Computed values

CuPbO2(011) slab (Imma) | r2SCAN | surface energy 0.71 J/m²
PtErSi(210) slab (Pnma) | r2SCAN | surface energy 1.56 J/m²